DFT results

DFT (PBE) run on RuAg (space group Cmmm) (remark: doubtful: it includes the strain energy of another functional's geometry) finished: ΔH_f = 0.66 eV per atom
DFT-LDA run on ordered AlSe0.75S0.25 (space group P3m1) (remark: doubtful: it includes the strain energy of another functional's geometry) finished: ΔH_f = -0.78 eV per atom
rev-vdW-DF2 run on ordered SnS1.75Se0.25 (space group P3m1) finished: ΔH_f = -0.49 eV per atom
PBE+U run on Ba3FeTa2O9 (space group C2/m) finished: ΔH_f = -3.24 eV per atom